Computed values

| Compound | Case | Method | Remark | Result |
|---|---|---|---|---|
| near-interface oxygen vacancy in the Al2O3/As-terminated GaAs(001) stack | 1.8 Å into the amorphous Al2O3 from interface 1, the upper As-terminated (001) face of GaAs against Al2O3, at a site bonded to 3 Al | TASK | one site in one model; the glass itself may hold the carrier; the same calculation in HSE06 missed its lab check | ε(0/-2) − E_VBM, GaAs 1.44 eV |
| near-interface oxygen vacancy in the HfO2/Ga-terminated GaAs(001) stack | 3.5 Å into the amorphous HfO2 from interface 2, the lower cation-terminated (001) face of GaAs against HfO2, at a site bonded to 2 Hf | r2SCAN | one site in one model; one charge is only metastable; includes a wider rearrangement of the stack; the defect moves or rebonds away from this site; a lower structure may be missing; the same calculation in HSE06 missed its lab check | ε(+2/+1) − E_VBM, GaAs 2.29 eV |
| As vacancy near the interface of pseudomorphic Al0.25Ga0.75As on GaAs(001) | 7.8 Å into the Al0.25Ga0.75As from interface 2, at a site bonded to 1 Al + 3 Ga | TASK | one site in one model; the same calculation in HSE06 missed its lab check | ε(+1/-1) − E_VBM, GaAs 0.60 eV |